With r²SCAN+D3(BJ)-ATM, we obtain for ordered Sc0.8In0.2N (I4/mmm) a formation energy of -1.8 eV/atom. With PBEsol, we obtain for Au4In4Sn3Sb (Pm) a formation energy of -0.2 eV/atom. With PET-OMat-S (machine-learned potential), we obtain for ordered GaTe0.5Se0.5 (R3m) (remark: doubtful: it includes the strain energy of another functional's geometry) a formation energy of -0.4 eV/atom. Calculations on ordered Co2Hf0.5Zr0.5Si2 (C2/m) with PBEsol yield a formation energy of -0.9 eV/atom. Calculations on ordered Si0.5Ge2.5N4 (Cc) with r²SCAN yield a formation energy of -0.3 eV/atom. With r²SCAN, we obtain for Cd2SSe (Pmn21) a formation energy of -0.8 eV/atom. Calculations on ZnGeHf2O6 (R3) with r²SCAN (remark: doubtful: it includes the strain energy of another functional's geometry) yield a formation energy of -2.7 eV/atom. Calculations on a two-dimensional (2D) nanosheet of ordered W0.5Mo0.5Se2 (Pmma) (1 layer) with r²SCAN+rVV10 (remark: doubtful: it includes the strain energy of another functional's geometry) yield a formation energy of -0.6 eV/atom.